DFT results

Ge(100)-(2×1) passivated with one H per dimer atom (two per dimer) at an adsorbed HCl coverage of 4.7 per nm², 1.28 nm^2 surface supercell
functional: r²SCAN+rVV10
remark: a rebuilt layer, which a real surface needn't reach; from a provisional projection
mean ICOHP for H-Ge pairs where the added H binds to 1 Ge: -6.01 eV
ICOBI bond index of the H–Ge bonds, averaged over added H with Ge coordination number 1: 0.95